Calculated properties

hybrid DFT (HSE06) predicts that At6Cs2LuNa in Fm-3m has a computed direct band gap of 3.43 eV, a computed Eg^SOC of 2.75 eV and a computed direct band gap with SOC of 2.75 eV.

r²SCAN+U predicts that F5PuSr in C2/c has a highest spin moment in any atom-centred sphere of 4.45 μ_B.

DFT (r2SCAN) gives CsFeH6In in P312 an electron effective mass in the ab plane of 1.4 mₑ and an effective electron mass in the c direction of 1.4 mₑ.

r²SCAN+U gives F5K2Ti in Pnma an electron DOS effective mass of 16 mₑ, a NC (300 K) of 1.7e+21 per cm³, an energy separation to the next conduction band of the same spin of 0.00 eV, an energy distance to the bottom of the conduction band of opposite spin of 0.65 eV, a hole effective mass of 13 mₑ and a hole DOS mass mdh of 12 mₑ.

r²SCAN+rVV10 predicts that AuBaF in Cmcm has a N_5d(EF) of Ba in states/(eV·Ba atom) of 0.048, a N_5d(EF) of Au in states/(eV·Au atom) of 0.003 and a N_2p(EF) of F in states/(eV·F atom) of 0.004.

DFT (r2SCAN) gives GeMnZr in P4/nmm a N_4d(EF) of Zr in states/(eV·Zr atom) of 0.64, a N_3d(EF) of Mn in states/(eV·Mn atom) of 0.42, a N_4s(EF) of Ge in states/(eV·Ge atom) of 0.011 and a N_4p(EF) of Ge in states/(eV·Ge atom) of 0.12.

DFT (r2SCAN) gives Sr2CoB10 in Pbam an average atomic basin volume of strontium from Bader analysis of 15.7 Å³, an average atomic basin volume of cobalt from Bader analysis of 11.4 Å³ and an average atomic basin volume of boron from Bader analysis of 9.4 Å³.

DFT (r2SCAN) predicts that InMgN2Ti4 in P-6m2 has a bulk modulus B0 of 125 GPa.

DFT (r2SCAN) predicts that Pt2Pu2Sn in P4/mbm has a net spin moment of 0.00 μB/atom.

hybrid DFT (HSE06) gives Bi3Rb3S8U in R-3m a computed direct band gap of 2.42 eV.

r²SCAN+rVV10 gives Cu3Se2TaTe2 in Cmm2 a K/μ of 1.56, a longitudinal sound velocity of 3.30 km/s, a transverse speed of sound of 1.94 km/s, an average sound velocity of 2.15 km/s, a Debye temperature θD of 222 K and a theoretical minimum κL of 0.48 W/m-K.

DFT (r2SCAN) predicts that YMgNi2In4 in Amm2 has a formation energy of -0.36 eV per atom.